Compound & Space group & Method & Result \\
\hline
W2MoMnB4 & Pmm2 & r²SCAN & B 2p orbital occupancy per atom 2.6; occupied B 2p band center relative to the Fermi level -5.73 eV \\
CrNi₉Zn₂ & P4/mmm, No. 123 & r²SCAN & Cr 3d orbital occupancy per atom 5.1; occupied Cr 3d band center relative to the Fermi level -2.59 eV; Ni 3d orbital occupancy per atom 8.9; occupied Ni 3d band center relative to the Fermi level -2.01 eV; Zn 3d orbital occupancy per atom 10; occupied Zn 3d band center relative to the Fermi level -7.26 eV \\